TiVO4 (#26); r2SCAN+rVV10; calculated energy band gap: 0.68 eV
SrMgPd2Hg (#119); TM; calculated energy band gap: 0.00 eV
CdPt5Pd2 (I4/mmm), +1.8% shear strain between [001] and [100]; LDA; calculated energy band gap: 0.00 eV
ordered MgSn0.5Ge0.5P2 (#82); GW (G₀W₀@HSE06); calculated energy band gap: 2.54 eV
PbSnHgSe3 (P21/m); HSE06; calculated energy band gap: 1.12 eV
Sr2CaO2I2 (#12); RS-DDH; calculated energy band gap: 5.14 eV
Ba2CuInO3S (P4/nmm), +4.5% shear strain between [110] and [001]; HSE06 (remark: doubtful: the cells may differ in a second way, such as a distortion that only some of them made, so their differences needn't come from the stated change); calculated energy band gap: 1.70 eV
SiSeO (#144); HSE06; calculated energy band gap: 3.67 eV